DFT results

Calculations on the initial uptake of BCl3 with no inhibitor on bare Si0.5Ge0.5(100), with buckled dimers (p(2×2)) versus amorphous SiO2 with 4.1 OH per nm² (precursor at 10 Pa) with transition-state theory on r²SCAN+rVV10 (no better than guessing on published processes) (remark: this method missed its lab check on sticking probabilities; first steps on ideal surfaces, not a film's selectivity; one patch of a glass that a learned potential made; the limits are for a further step that takes 1 s or no time; the slab has a lower form; this approach missed its lab check on selectivity; uptake on bare SiGe may be too high) yield a lower limit of log10 of the uptake rate on bare SiGe over that on SiO2 (400 °C) of -1.7, a lower limit of log10 of the uptake rate on bare SiGe over that on SiO2 (500 °C) of -3.1, a lower limit of log10 of the uptake rate on bare SiGe over that on SiO2 (600 °C) of -4.1, a upper limit of log10 of the uptake rate on bare SiGe over that on SiO2 (400 °C) of 0.5, a upper limit of log10 of the uptake rate on bare SiGe over that on SiO2 (500 °C) of 0.9 and a upper limit of log10 of the uptake rate on bare SiGe over that on SiO2 (600 °C) of 1.2.